1. Ba2CuO2Se in P4/mmm, No. 123, neutral barium vacancy defect (Vac_{Ba}), 24-atom simulation cell: PBE mean outward shift of the defect site's first shell of neighbours 0.145 Å, largest shift of a host atom 0.238 Å
2. Li2MnF6 in P4_2/mnm, No. 136, neutral fluorine vacancy defect (Vac_{F}) (site 1 of 2), 36-atom simulation cell: PBEsol mean outward shift of the defect site's first shell of neighbours 0.226 Å, largest shift of a host atom 0.387 Å
3. TaWCN in Pmm2, No. 25, neutral tantalum vacancy defect (Vac_{Ta}), 32-atom simulation cell: PBE mean outward shift of the defect site's first shell of neighbours 0.096 Å, largest shift of a host atom 0.153 Å
4. ordered In0.5Ga0.25Al0.25N in I-4, No. 82, neutral aluminum-on-gallium antisite (Al_{Ga}), 32-atom simulation cell: PBE mean outward shift of the defect site's first shell of neighbours -0.056 Å, largest shift of a host atom 0.057 Å
5. ordered Ga0.6Al0.4As in R3m, No. 160, neutral gallium-on-arsenic antisite (Ga_{As}) (site 1 of 5), 40-atom simulation cell: PBEsol mean outward shift of the defect site's first shell of neighbours 0.027 Å, largest shift of a host atom 0.111 Å
6. ordered LiTa0.5Nb0.5O3 in R3, No. 146, neutral tantalum vacancy defect (Vac_{Ta}), 40-atom simulation cell: PBE mean outward shift of the defect site's first shell of neighbours 0.305 Å, largest shift of a host atom 0.681 Å
7. IrPtNi2Si4 in Pm, neutral Ni vacancy (site 1 of 2), 32-atom cell: PBEsol mean outward shift of the defect site's first shell of neighbours -0.019 Å, largest shift of a host atom 0.078 Å
8. cubic BaZrO3 in Pm-3m, neutral Ba-on-Zr antisite, 40-atom cell: PBE mean outward shift of the defect site's first shell of neighbours 0.190 Å, largest shift of a host atom 0.532 Å
9. CeOS in P3m1, No. 156, neutral sulfur vacancy defect (Vac_{S}) (site 3 of 3), 36-atom simulation cell: PBEsol mean outward shift of the defect site's first shell of neighbours 0.080 Å, largest shift of a host atom 0.176 Å
10. Hf4C3N in Pm-3m, No. 221, neutral carbon vacancy defect (Vac_{C}), 32-atom simulation cell: r2SCAN mean outward shift of the defect site's first shell of neighbours 0.084 Å, largest shift of a host atom 0.088 Å
11. Ni2P in P31m, No. 157, neutral nickel vacancy defect (Vac_{Ni}) (11-fold site), 27-atom simulation cell: PBE mean outward shift of the defect site's first shell of neighbours 0.006 Å, largest shift of a host atom 0.070 Å
12. α-Zn3P2 in P42/nmc, neutral P vacancy (site 3 of 3), 40-atom cell: PBE mean outward shift of the defect site's first shell of neighbours -0.222 Å, largest shift of a host atom 0.357 Å
13. Sb4Se3Te3 in P-1, neutral Se-on-Te antisite (6-fold site), 30-atom cell: PBEsol mean outward shift of the defect site's first shell of neighbours -0.091 Å, largest shift of a host atom 0.143 Å
14. Mg5ZnO6 in C2/m, No. 12, neutral magnesium vacancy defect (Vac_{Mg}) (site 1 of 3), 24-atom simulation cell: r2SCAN mean outward shift of the defect site's first shell of neighbours 0.119 Å, largest shift of a host atom 0.144 Å
15. Mg2PCl in P3m1, No. 156, neutral magnesium vacancy defect (Vac_{Mg}) (4-fold site), 36-atom simulation cell: PBE mean outward shift of the defect site's first shell of neighbours 0.056 Å, largest shift of a host atom 0.148 Å
16. Mg14SiBi in Amm2, No. 38, neutral magnesium vacancy defect (Vac_{Mg}) (site 6 of 7), 32-atom simulation cell: PBE mean outward shift of the defect site's first shell of neighbours -0.161 Å, largest shift of a host atom 2.563 Å
17. LiInSe2 in Pna21, neutral Li-on-In antisite, 32-atom cell: PBE mean outward shift of the defect site's first shell of neighbours -0.049 Å, largest shift of a host atom 0.078 Å
18. TiSi2O6 in C2, neutral Si-on-Ti antisite, 36-atom cell: PBE mean outward shift of the defect site's first shell of neighbours -0.178 Å, largest shift of a host atom 0.298 Å
19. Ba2SrTi3O9 in Pm, No. 6, neutral oxygen vacancy defect (Vac_{O}) (site 5 of 5), 30-atom simulation cell: PBEsol mean outward shift of the defect site's first shell of neighbours 0.070 Å, largest shift of a host atom 0.129 Å
20. GeBi4Te7 in P-3m1, No. 164, neutral tellurium vacancy defect (Vac_{Te}) (site 4 of 4), 36-atom simulation cell: rVV10 mean outward shift of the defect site's first shell of neighbours -0.200 Å, largest shift of a host atom 0.206 Å
21. Ge3STe2 in Cm, No. 8, neutral tellurium vacancy defect (Vac_{Te}) (site 2 of 2), 24-atom simulation cell: PBEsol mean outward shift of the defect site's first shell of neighbours -0.308 Å, largest shift of a host atom 0.792 Å
22. HfZrSi2O8 in I-4m2, neutral Si vacancy (site 2 of 2), 36-atom cell: PBE mean outward shift of the defect site's first shell of neighbours 0.073 Å, largest shift of a host atom 0.111 Å
23. MoSi3C4 in Cm, neutral Si vacancy (site 3 of 6), 32-atom cell: PBE mean outward shift of the defect site's first shell of neighbours 0.167 Å, largest shift of a host atom 0.327 Å
24. ordered W0.5Mo0.5Si2 in Cmmm, No. 65, neutral molybdenum vacancy defect (Vac_{Mo}), 36-atom simulation cell: r2SCAN mean outward shift of the defect site's first shell of neighbours -0.039 Å, largest shift of a host atom 0.070 Å
25. ZnCdTe2 in I-42d, neutral Zn vacancy, 32-atom cell: PBEsol mean outward shift of the defect site's first shell of neighbours -0.189 Å, largest shift of a host atom 0.190 Å
26. Ge5Si in Imm2, No. 44, neutral silicon-on-germanium antisite (Si_{Ge}) (next to 2 Ge and 2 Si), 54-atom supercell at -0.75% (001) epitaxial strain: PBEsol mean outward shift of the defect site's first shell of neighbours -0.035 Å, largest shift of a host atom 0.036 Å
27. SrSe in Fm-3m, neutral Se vacancy, 32-atom cell: LDA mean outward shift of the defect site's first shell of neighbours 0.006 Å, largest shift of a host atom 0.008 Å
28. B2AsSb in R3m, No. 160, neutral arsenic vacancy defect (Vac_{As}), 28-atom simulation cell: PBEsol mean outward shift of the defect site's first shell of neighbours 0.187 Å, largest shift of a host atom 0.284 Å
29. RbBF4 in Cmcm, No. 63, neutral fluorine vacancy defect (Vac_{F}) (site 2 of 2), 36-atom simulation cell: PBEsol mean outward shift of the defect site's first shell of neighbours -0.072 Å, largest shift of a host atom 0.157 Å
30. SnPS3 in Pc, neutral S vacancy (site 1 of 6), 40-atom cell: r2SCAN mean outward shift of the defect site's first shell of neighbours -0.206 Å, largest shift of a host atom 1.117 Å
31. TiCoSi in P31m, No. 157, neutral silicon vacancy defect (Vac_{Si}) (next to 6 Co and 3 Ti), 27-atom simulation cell: PBEsol mean outward shift of the defect site's first shell of neighbours -0.158 Å, largest shift of a host atom 0.508 Å
32. ordered ScIn0.5Ga0.5O3 in R3, No. 146, neutral scandium vacancy defect (Vac_{Sc}) (site 2 of 2), 40-atom simulation cell: r2SCAN mean outward shift of the defect site's first shell of neighbours 0.194 Å, largest shift of a host atom 0.369 Å